Simulation summary

With PBEsol, we obtain for NaCdPO4 (I-4) a formation energy of -2.02 eV/atom. Calculations on PtNiAl2 (Fm-3m) with SevenNet-0 (machine-learned potential) yield a formation energy of -0.84 eV/atom. With r2SCAN+SOC, we obtain for La2Zn3Ge (Pmm2) a formation energy of -0.57 eV/atom. With OFR2, we obtain for MgYZn2In (I-4m2) a formation energy of -0.35 eV/atom.